{"compound": "orthorhombic ZrSi₂", "space_group": "Cmcm", "system": "solute Ge atoms, chemical-potential range limited by precipitation of the pure elements or by vacancies forming spontaneously, without other compounds as competing phases", "method": "RPBE on r2SCAN geometries", "remark": "the same calculation in r2SCAN missed its lab check", "activation energy for Si-vacancy-mediated diffusion at equilibrium under Zr-rich conditions, referenced to the most stable site [eV]": 1.06, "equilibrium activation energy Q for diffusion via Si vacancies in the Si-rich limit, measured from its lowest-energy site [eV]": 1.89}